Calculated properties

bcc Fe (Im-3m), Mn substituting for Fe, 6.25% Mn / PBE / mean density of states in a window of roughly ±0.4 eV centred on EF: 0.964 states/eV per atom / electron spin polarization in an energy window around EF: 32.72 % / net μ_spin per cell: 32.36 μ_B / largest local spin magnetic moment μ_spin: 2.310 μ_B
Pd3Pt5 (I4/mmm, tetragonal) / PBEsol / mean density of states in a window of roughly ±0.4 eV centred on EF: 1.521 states/eV per atom
CuPt-ordered GaAs0.5Sb0.5, Te_Sb, 1/7 substitution / PBE / mean density of states in a window of roughly ±0.4 eV centred on EF: 0.115 states/eV per atom
ordered Ta3.5Nb0.5CN (Pm, monoclinic) / r2SCAN / mean density of states in a window of roughly ±0.4 eV centred on EF: 0.365 states/eV per atom / enthalpy of mixing ΔH_mix from the P21/m end members Nb4CN and Ta4CN: -9.924 meV atom⁻¹
Mo2Nb (P-3m1, trigonal), Sn_Nb, +2.4% biaxial strain in the (0001) plane (cubic {111}), 16.7% Sn substitution / PBEsol / mean density of states in a window of roughly ±0.4 eV centred on EF: 0.660 states/eV per atom
ordered TiNiSi0.5Ge0.5 (Pmn21, orthorhombic) / MS2 / mean density of states in a window of roughly ±0.4 eV centred on EF: 0.506 states/eV per atom
LiPd7 (Fm-3m, cubic) / PBE (remark: doubtful) / mean density of states in a window of roughly ±0.4 eV centred on EF: 1.154 states/eV per atom
zinc-blende indium bismuthide, Hg_In, 1/16 substitution / PBEsol / mean density of states in a window of roughly ±0.4 eV centred on EF: 0.221 states/eV per atom
CoNi3Si4 (R3, rhombohedral), Pt_Co, 1/4 substitution / BLYP / mean density of states in a window of roughly ±0.4 eV centred on EF: 0.358 states/eV per atom
B2C2Y (P4/mbm, tetragonal), Ta_Y, 1/8 substitution / r2SCAN / mean density of states in a window of roughly ±0.4 eV centred on EF: 0.149 states/eV per atom
NNbTa (P31m, trigonal), S_N (site 1 of 2), 1/9 substitution / rSCAN / mean density of states in a window of roughly ±0.4 eV centred on EF: 0.440 states/eV per atom
MoNbS8W2 (Pmm2, orthorhombic), Br_S (next to 2 Mo and 1 W), 1/32 substitution / r2SCAN / mean density of states in a window of roughly ±0.4 eV centred on EF: 0.185 states/eV per atom
TaNb2WC2 (P3m1), neutral C vacancy (next to 3 Nb and 3 W), 24-atom cell / PBE / mean density of states in a window of roughly ±0.4 eV centred on EF: 0.569 states/eV per atom
Mo3S8Ta (Pmm2, orthorhombic), Br_S (site 1 of 4), 1/16 substitution / rSCAN (remark: doubtful) / mean density of states in a window of roughly ±0.4 eV centred on EF: 0.134 states/eV per atom
EuGe2-type CaSi2 (P-3m1), neutral Ca vacancy, 27-atom cell / PBEsol / mean density of states in a window of roughly ±0.4 eV centred on EF: 0.249 states/eV per atom
Al8BC5 (R-3m), neutral N interstitial, 42-atom cell / PBEsol (remark: doubtful: the average over energy may be far from the value at the Fermi level itself, and can even change the other way) / mean density of states in a window of roughly ±0.4 eV centred on EF: 0.065 states/eV per atom